Calculated properties

cubic aluminum phosphide (AlP) [#216], 30° Shockley partials, Burgers vector 1/6⟨112⟩, line along ⟨110⟩, glide plane (111), core structure: glide set, with its core atoms paired along the line, dipole array with cores 19 Å apart by DFT-r2SCAN (remark: not checked against measurements) => shortest Al-P bond (at the P core) 2.32 Å, longest Al-P bond (at the P core) 2.46 Å, P-P bond length (at the P core) 2.28 Å